Simulation summary

Q: What does r2SCAN+rVV10 give for ferroelectric Pca21-phase Hf₀.₅Zr₀.₅O₂ with uncompensated V_O (1.56% of O sites) ((001) film at 0% biaxial strain, one quasi-random Hf16Zr16O63 cell, uniform polarization reversal through the tetragonal structure)?
A: The transition-state volume per cation is 33.55 Å3 and the calculated E_gap (at the transition state) is 1.66 eV.

Task: estimate the r2SCAN+rVV10 result for polar Pca2₁ ZrO₂ containing Er on 6.25% of cation sites together with compensating O-site vacancies on 1.56% of O sites ((111) film at 0% biaxial strain, one quasi-random Zr30Er2O63 cell, uniform polarization reversal through the tetragonal structure) (remark: 4f levels left out).
Answer: transition-state volume per cation 34.17 Å3 and calculated E_gap (at the transition state) 4.09 eV

Task: estimate the r2SCAN+rVV10 result for zinc-blende-type Zn₀.₆₇Mg₀.₃₃O alloyed with Ce, with cation-site fractions of 4.17% Ce and 4.17% compensating vacancies (stress-free, one quasi-random Zn28Mg16Ce2O48 cell).
Answer: cell volume divided by the number of cation sites 23.68 Å3

Q: What does r2SCAN+rVV10 give for Hf₀.₅Zr₀.₅O₂ with the antipolar Pbca structure (clamped to the polar phase's (101) plane at -2% biaxial strain, in its own lowest orientation, one quasi-random Hf16Zr16O64 cell)?
A: The cell volume divided by the number of cation sites is 32.62 Å3 and the mean of the two in-plane normal stresses (positive in tension) is -7.2 GPa.

Task: estimate the r2SCAN+rVV10 result for polar Pca2₁ Hf₀.₅Zr₀.₅O₂ containing Ca on 6.25% of cation sites together with compensating O-site vacancies on 3.12% of O sites ((111) film at +2% biaxial strain, one quasi-random Hf15Zr15Ca2O62 cell, uniform polarization reversal with the polar and spacer layers swapping roles).
Answer: transition-state volume per cation 34.32 Å3 and calculated E_gap (at the transition state) 4.23 eV

Q: What does r2SCAN+rVV10 give for polar orthorhombic (Pca21) HfO2 with Ti on 12.5% of the cation sites ((111) film at 0% biaxial strain, one quasi-random Hf28Ti4O64 cell, lowest unconstrained path found for polarization reversal in 32 formula units) (remark: the saddle is unconfirmed)?
A: The transition-state volume per cation is 33.90 Å3 and the calculated E_gap (at the transition state) is 3.78 eV.

Task: estimate the r2SCAN+rVV10 result for polar Pca2₁ HfO₂ with cation-site fractions of 6.25% Ba and 6.25% Mo (stress-free, one quasi-random Hf28Ba2Mo2O64 cell, uniform polarization reversal with oxygen crossing the cation planes, through Pbcm).
Answer: transition-state volume per cation 33.45 Å3 and calculated E_gap (at the transition state) 1.93 eV

Q: What does r2SCAN+rVV10 give for polar Pca2₁ Hf₀.₅Zr₀.₅O₂ containing Sc on 12.5% of cation sites together with compensating O-site vacancies on 3.12% of O sites (clamped to the polar phase's (001) plane at +2% biaxial strain, in its own lowest orientation, one quasi-random Hf14Zr14Sc4O62 cell)?
A: The cell volume divided by the number of cation sites is 34.14 Å3 and the mean of the two in-plane normal stresses (positive in tension) is 5.5 GPa.